Simulation summary

## CSi$_{7}$ in Amm2
GGA-PBEsol results
density of states within about 0.2 eV of the Fermi level: 0.110 states/eV per atom

## Au$_{2}$InSb in Pmmm
DFT-LDA results
remark: doubtful
density of states within about 0.2 eV of the Fermi level: 0.379 states/eV per atom

## B20 AlPt in P2$_{1}$3, +3.6% uniaxial strain along [111], other dimensions held
r²SCAN results
density of states within about 0.2 eV of the Fermi level: 0.208 states/eV per atom
energy relative to the unstrained cell: 16.88 meV/atom
uniaxial stress, positive in tension: 9.802 GPa

## MoTiC in Pmn2$_{1}$
HSE results
density of states within about 0.2 eV of the Fermi level: 0.148 states/eV per atom